First-principles data

PET-OMat-S (machine-learned potential) predicts that Co$_2$NiPt$_2$Cu [No. 139] has a polycrystalline shear wave velocity of 2.498 km s⁻¹ and a Debye temperature from elastic constants of 355.0 K.